At the r2SCAN level, La8PtAg2 in C2/m shows a La 5d orbital occupancy per atom of 2.3, a centroid of the occupied La 5d PDOS (EF = 0) of -1.26 eV, a La 4f orbital occupancy per atom of 0.1, a centroid of the occupied La 4f PDOS (EF = 0) of -1.15 eV, a Pt 5d orbital occupancy per atom of 8.9 and a centroid of the occupied Pt 5d PDOS (EF = 0) of -3.52 eV.